near-interface O vacancy in Al2SiO5/GaN(0001), amorphous Al2SiO5 side of interface 1, 0.8 Å in, GaN Ga face (0001), bonded to 2 Al + 1 Ga / HISS (remark: one site in one model; shallow levels aren't counted; a lower structure may be missing) / equilibrium trap charge state with the Fermi level at E_v of GaN 2 e / q(E_F = E_CBM), GaN 0.00 e
S on N's site with added H near the interface of SiO2 on the polar faces of GaN, 3.9 Å deep in GaN, interface 1, Ga-face (0001) GaN/SiO2 / HSE06 hybrid DFT (remark: one site in one model; shallow levels aren't counted) / equilibrium trap charge state with the Fermi level at E_v of GaN 2 e / q(E_F = E_CBM), GaN 0.00 e
near-interface interstitial O atom in the Al2O3-on-GaN(0001) stack, 3.8 Å into the amorphous Al2O3 from interface 1, the Ga face, (0001), of GaN against Al2O3, bonded to 2 Al + 1 Ga at charge 0, bonded to 2 Al + 1 Ga at charge -2 / r2SCAN meta-GGA (remark: one site in one model; shallow levels aren't counted; includes a wider rearrangement of the stack; the defect moves or rebonds away from this site) / equilibrium trap charge state with the Fermi level at E_v of GaN 0.00 e / q(E_F = E_CBM), GaN -2 e